Calculated properties

HfO2 [Pca21], Lu on Hf's site, net spin 1 μB at charge 0 and 0 μB at charge -1 by DFT (r2SCAN) (remark: the same atoms are lower as another defect; such energies were too low in their lab check) => vertical emission energy if radiative (electron capture at charge 0) 4.11 eV, vertical photoionization energy (hole release from charge 0) 0.83 eV
surface-hydroxylated α-Al2O3(0001) with bridge-bonded OH at an areal density of 15.3 nm⁻², band of the bend of CH bonded to two C and Hf (mixed with the C-C stretch of CH bonded to two C; the 3rd highest in wavenumber of 8 such; one mode per cell) at the reacting site after the step O-H* + Hf(MeCp)2Me(OMe) → O-Hf(MeCp)2(OMe)* + CH4, 1.4 nm² cell by r2SCAN+rVV10 (remark: such values missed their lab check in r2SCAN+rVV10; the product may have lower forms) => harmonic wavenumber 1221 cm-1
a-InGaZnO4 cooled at a rate of 270 × 10¹² K/s, In atom (bonded to 5 O and 1 H; to 6 O without the defect; 2.05 Å from the defect) at an O vacancy holding two H (charge +2; as one H on metal and a hydroxyl; the missing O was bonded to 1 In, 1 Ga and 2 Zn; nearest metals Ga at 1.8 Å, In at 2.1 Å, Zn at 2.4 Å, Zn at 2.5 Å and In at 3.5 Å) by LAK on r2SCAN geometries (remark: such values missed their lab check, which had only other elements; a learned potential made the glass) => quadrupole coupling C_Q of ¹¹⁵In -79 MHz
Al3Ni intermetallic [Pnma], antisite disorder, long-range order parameter 0.00, where 1 is ordered and 0 random by r2SCAN on PBEsol geometries (remark: the lattice partly rebuilt itself on relaxing; a cell changed shape, which a film might not allow) => density of states at the Fermi level 0.32 states/(eV atom), energy above the perfect crystal 0.163 eV/atom
monolayer SnSe in the SnS structure, at +2% strain along the armchair axis with the other axis held, relaxed from a polar start by DFT-LDA (remark: not checked against measurements) => 2D stress along the armchair axis (positive if tensile) 0.72 N/m, 2D stress along the zigzag axis (positive if tensile) 0.52 N/m
V_N near the SiO2/GaN(1-100) interface, 1.8 Å into the GaN from interface 2, at a site bonded to 4 Ga by HISS (remark: one site in one model; the defect moves or rebonds away from this site; a charge may be bound only by the small cell; the same calculation in HSE06 missed its lab check) => transition level above valence band of GaN (+2/+1) 0.72 eV
bare TiN(100), reaction [C4H9S]* + SiH2I2 → I* + [C4H9S]SiH2I* at a full inhibitor layer of butanethiol (bound by BuSH → C4H9S* + ½ H2; 5.6 per nm²), less one molecule per cell,, 1.78 nm² cell by r2SCAN+rVV10 (remark: other bonds change too; the reference layer relaxed to a lower form) => reacting Si-S distance at the transition state 2.66 Å, reacting I-Ti distance at the transition state 2.91 Å, reacting Si-I distance at the transition state 2.53 Å
hydroxylated (101) surface of α-cristobalite SiO2, 4.9 OH nm⁻², all single silanols, reaction O-Zr(C5H5)(NMe2)2* + H2O + H2O → O-Zr(C5H5)(NMe2)(OH)* + HNMe2 + H2O (co-reactant's ligand exchange; following O-H* + ZrCp(NMe2)3 → O-Zr(C5H5)(NMe2)2* + HNMe2; the grafted Zr is bonded to one O of the surface), 1.63 nm² cell by transition-state theory on rev-vdW-DF2//r2SCAN+rVV10 (remark: r2SCAN+rVV10 missed its lab check on barriers; a higher saddle may lie on the way; the products lie above the transition state) => log10 of the rate constant of crossing the barrier in s⁻¹ (from the adsorbed state, 100 °C) 5.1, log10 of the rate constant of crossing the barrier in s⁻¹ (from the adsorbed state, 200 °C) 6.8, log10 of the rate constant of crossing the barrier in s⁻¹ (from the adsorbed state, 300 °C) 7.9, log10 of the rate constant of crossing the barrier in s⁻¹ (from the adsorbed state, 400 °C) 8.7
Al(CH3)2Cl* → Al(CH3)Cl* + CH3* on Co(0001) by RPBE//rev-vdW-DF2 (remark: it probably has a faster way to split; only an estimate, as no saddle converged; a reactant or product has no intact minimum) => energy of the transition state relative to the gas-phase reactant 0.74 eV
Ta(NH)* on the N-terminated ε-TaN(10-11) surface by rev-vdW-DF2 => shortest bond from adsorbate Ta to surface N 2.01 Å, shortest bond from adsorbate Ta to surface Ta 2.69 Å, shortest bond from adsorbate N to surface Ta 2.15 Å, Ta-N bond length within the adsorbate 2.03 Å, N-H bond length within the adsorbate 1.03 Å
gas-phase dissociative ionization e⁻ + Et2O → CH3CH2OCH2 + CH3⁺ + 2 e⁻, parent molecule: diethyl ether by r2SCAN-D4//ωB97X-D3(BJ) => thermochemical threshold energy at 0 K 13.48 eV
reaction Ti(N(CH3)2)3Cp(g) + Al(C2H5)3(g) → TiAl(s) + 7 C2H4(g) + 3 HCN(g) + 7/2 H2(g) by RPBE//rev-vdW-DF2 (remark: this method missed its lab check, putting depositions too far uphill) => electronic reaction energy 8.99 eV, reaction free energy with each gas at 1 bar (200 °C) -0.29 eV, reaction free energy with each gas at 1 bar (300 °C) -1.94 eV, reaction free energy with each gas at 1 bar (400 °C) -3.59 eV
Si(100)-(2×1), with one OH and one H on each dimer, and every OH on the same side of the row, gain peak (mostly the rock of CH3 bonded to N) in the infrared difference spectrum (after less before, reacting groups only, field normal to the surface, 20 cm-1 line width) of the step O-H* + Hf(NEtMe)4 → O-Hf(NEtMe)3* + HNEtMe, 1.2 nm² cell by r2SCAN+rVV10 (remark: the product may have lower forms) => harmonic wavenumber 1255 cm-1
gas-phase reaction [WO2Cl2]2 → 2 WO2Cl2 by a collision-limit estimate on r2SCAN-D4//PBE0-D3(BJ) (remark: not checked against measurements) => log10 of an upper bound on the high-pressure rate constant in s⁻¹ (200 °C) 12.0
LuZn12 intermetallic [I4/mmm], r2SCAN structure by PBEsol + Boltzmann transport with a constant mean free path (remark: the same calculation in r2SCAN missed its lab check; the mean Hall coefficient's sign depends on the scattering that is assumed) => ordinary weak-field Hall coefficient at 295 K (negative if electron-like) (field along a) -0.753 ×10⁻¹⁰ m³/C, ordinary weak-field Hall coefficient at 295 K (negative if electron-like) (field along c) 3.27 ×10⁻¹⁰ m³/C, ordinary weak-field Hall coefficient at 295 K (negative if electron-like) (averaged over directions) 0.587 ×10⁻¹⁰ m³/C
the reaction Ni(tmeda)* → Ni(CH3N(CH3)CH2CHN(CH3)CH3)* + H* on Ni-terminated δ-Ni2Si(100) (axes b < a < c), tmeda: tetramethylethylenediamine by harmonic transition-state theory on r2SCAN+rVV10//rev-vdW-DF2 (remark: the same calculation in rev-vdW-DF2 missed its lab check on barriers; the barrier may be too low, as DFT didn't follow the whole path) => log10 of the forward rate constant in s⁻¹ (200 °C) 2.8, log10 of the forward rate constant in s⁻¹ (300 °C) 4.6, log10 of the forward rate constant in s⁻¹ (400 °C) 5.9, log10 of the backward rate constant in s⁻¹ (300 °C, per site at unit coverages) 5.7
reaction Ir(CH3C(O)CHC(CH2)O)(CO)2* → Ir(CO)2* + CH3C(O)CHC(CH2)O* on Si-terminated IrSi(011) (axes b < a < c) by optB88-vdW//rev-vdW-DF2 (remark: the same calculation in rev-vdW-DF2 missed its lab check; a bond is so stretched that an adsorbate may be little more than its pieces) => activation barrier from the adsorbed reactant 0.42 eV
polar orthorhombic (Pca21) HfO2 with Y on 6.25% of the cation sites and compensating vacancies on 1.56% of the O sites, (001) film at +1% biaxial strain, one quasi-random Hf30Y2O63 cell by DFT (r2SCAN) (remark: not checked against measurements) => lattice constant a 5.313 Å, lattice constant b 5.096 Å, lattice constant c 5.059 Å
PSG with a cation fraction P/(P + Si) of 1/9 (model Si32P4O74), reaction Si-O + HF → Si-F + H-O of one molecule with one Si-O bond, at one 1.62 Å bond picked for a low transition state, with the attacked Si bonded to 4 O, and the leaving O to 2 Si at an angle of 132° to the bond, at the transition state by r2SCAN+rVV10 (remark: the glass is a bond-switching model) => Bader charge of the attacked Si 3.27 e, Bader charge of the leaving O -1.56 e, Bader charge of the molecule's F -0.79 e, Bader charge of the transferred H 0.70 e
decomposition of adsorbed Al(CH3CH(CH2)CH3)Cl2 to adsorbed AlCl2 and CH3CH(CH2)CH3 on aluminum-terminated RuAl(100) by harmonic transition-state theory on rev-vdW-DF2 (remark: this method missed its lab check on barriers) => log10 of the forward rate constant in s⁻¹ (200 °C) 1.7, log10 of the forward rate constant in s⁻¹ (300 °C) 3.7, log10 of the forward rate constant in s⁻¹ (400 °C) 5.2, log10 of the backward rate constant in s⁻¹ (300 °C, per site at unit coverages) 8.7, log10 of the reaction probability per collision from the gas (300 °C) 0.0
rutile TiO2/GeO2 (001) superlattice, 3 and 1 cation planes in turn, stress-free, space group Amm2, the ideal rutile cell's axes a ≤ b by DFT (PBEsol) (remark: not checked against measurements) => lattice constant a 4.553 Å, lattice constant b 4.553 Å, lattice constant c 2.936 Å, volume per formula unit 30.43 Å³, largest deviation of a cell angle from 90° 0.4 degrees
the transition state of the gas-phase ligand exchange RhCl(CO)2 + SiH(CH3)3 → RhH(CO)2 + SiCl(CH3)3, singlet path, step 2 of 2 by ωB97X-D3(BJ) => Si-Cl distance (bond that the reaction forms) 2.28 Å, Si-Cl Mayer bond order (bond that the reaction forms) 0.66
Co(CO)3(NO) adsorbed on bare Cu(111), coverage 1.14 per nm², intact by vdW-DF2 => shortest bond from adsorbate N to surface Cu 2.04 Å
GaSb (gallium antimonide), titanium interstitial defect by r2SCAN+rVV10 with HSE06 band edges (remark: a lower state may be missing; a charge may not be stable; a further charge may be stable) => highest stable charge 2 e